* HfO2 (Pca21), N on O's site next to a vacancy of O, charge 0, spin 1/2, on the O site with 3 Hf at a mean 2.10 Å and the O site with 4 Hf at a mean 2.18 Å, about C1 symmetry, nucleus: Hf with 6 O at 2.10 to 2.21 Å, with the most spin: HSE06 hybrid DFT (remark: hardly checked against measurements for such a metal; the electron may be partly the host's own; the orbital term is left out, and may be large; the isotropic part lacks core polarization) ¹⁷⁷Hf isotropic hyperfine parameter a_iso 239 MHz, axial part (A∥ − A_iso)/2 of the ¹⁷⁷Hf hyperfine tensor 15.0 MHz